Simulation summary

- Ag3BiSe4 in I-42m, +2.4% biaxial strain in the (001) plane, other dimensions held: MVS N(E) within ~0.2 eV of EF 0.492 states/eV per atom
- tetragonal Cs2AgSnBr5Cl in I4mm, tetragonal: hybrid DFT (HSE06) N(E) within ~0.2 eV of EF 0.135 states/eV per atom, GH 9.58 GPa, aggregate Young's modulus Y (VRH) 25.30 GPa, elastic stiffness constant C11 35.45 GPa, elastic stiffness constant C12 19.29 GPa, elastic stiffness constant C13 16.35 GPa
- tetragonal CrPt2Al in P4/mmm, tetragonal, using the CrPt2Ga cell parameters: DFT (r2SCAN) transverse sound velocity vt of the polycrystalline aggregate 2.632 km/s, θD from elastic constants 356.2 K
- tetragonal AlMo in I4_1/amd, tetragonal: DFT (PBEsol) volume 14.7 Å^3/atom
- cubic PuIn2 in Fd-3m, cubic: MACE-MPA-0 (machine-learned potential) min. optical phonon freq. at Γ (imag. as negative) 23.21 1/cm
- orthorhombic Ca3Cu2O5 in Immm, orthorhombic, +1% (010) biaxial strain: DFT (r2SCAN) N(E) within ~0.2 eV of EF 0.231 states/eV per atom, strain-induced change in total energy 1.485 meV/atom, mean biaxial stress (tension positive) 2.249 GPa
- orthorhombic Ga3AlNP3 in Pmm2, orthorhombic: DFT (PBEsol) calculated smallest direct gap 0.595 eV
- rhombohedral ferric bromide (FeBr3) in R-3, rhombohedral: hybrid DFT (HSE06) net magnetic moment μ 0.00 Bohr magnetons per atom